First-principles data

Compound; Case; Theory; Remark; log10 of the uptake rate ratio of Ru(0001) to SiO2 at 150 °C; log10 of the uptake rate ratio of Ru(0001) to SiO2 at 250 °C
bare Ru(0001) surface relative to amorphous SiO2 with 4.1 OH nm⁻²; "initial uptake of (2,4-dimethylpentadienyl)(ethylcyclopentadienyl)ruthenium after the inhibitor bis(dimethylamino)dimethylsilane (100 Pa; a layer with a one-molecule gap in each cell wherever it stays), precursor at 10 Pa"; transition-state theory on rev-vdW-DF2//r2SCAN+rVV10 (no better than guessing on published processes); "this method missed its lab check on sticking probabilities; first steps on ideal surfaces, not a film's selectivity; one patch of a glass that a learned potential made; the slab has a lower form; this approach missed its lab check on selectivity; uptake on Ru(0001) may be too high; uptake on SiO2 is rough"; 13.8; 10.9